formula & space group & case & theory & remark & result \\
\hline
MgY2Cu2 & P4/mbm, no. 127 & - & DFT (r2SCAN) & doubtful & density of states within about 0.2 eV of the Fermi level 0.923 states/eV per atom \\
FeIr4Zn & - & film with its surfaces parallel to the (110) planes, approximately 8 Å thick & BEEF-vdW & not the ground state & density of states within about 0.2 eV of the Fermi level 1.187 states/eV per atom; spin polarisation near the Fermi level 0.73 %; largest spin moment on one atom 2.698 μB \\
MgLa2Y & P4mm, no. 99 & (110) facet, thickness t = 5.2 Å & DFT (r2SCAN) & - & density of states within about 0.2 eV of the Fermi level 1.545 states/eV per atom \\
YScPd2 & - & film with its surfaces parallel to the (110) planes, around 7 angstroms thick, outermost palladium swapped out for nickel & MS-B86bl & - & density of states within about 0.2 eV of the Fermi level 0.634 states/eV per atom \\
Ba2NiO4 & I4/mmm, no. 139 & - & WC & - & density of states within about 0.2 eV of the Fermi level 1.200 states/eV per atom \\
Sr2Ag & C2/m & (001) surface, 7.5 Å film & hybrid DFT (HSE06) & - & density of states within about 0.2 eV of the Fermi level 0.767 states/eV per atom \\
Sc5Bi4Se & - & film with its surfaces parallel to the (001) planes, thickness t ≈ 15 Å (ordered-cell indices), In substitution at the outermost Bi sites & DFT (r2SCAN) & - & density of states within about 0.2 eV of the Fermi level 0.543 states/eV per atom \\
Ta3Ru4Al & P4/mmm, no. 123 & (110) facet, thickness t = 6.5 Å & DFT-PBEsol & - & density of states within about 0.2 eV of the Fermi level 0.720 states/eV per atom \\